Computed values

In4Cu4Se7S (space group Imm2, no. 44)
functional: r2SCAN
50th-percentile optical transition energy: 3.332 eV
alloy formation enthalpy from the P-4m2 parent compounds CuInS2 and CuInSe2: 2.940 meV atom⁻¹

β-zirconium(IV) molybdate
functional: MS0
50th-percentile optical transition energy: 6.864 eV

GeSiN2O (space group Cc, no. 9)
functional: r2SCAN
50th-percentile optical transition energy: 10.60 eV

VSe2H (space group R3m)
functional: HSE12
50th-percentile optical transition energy: 4.253 eV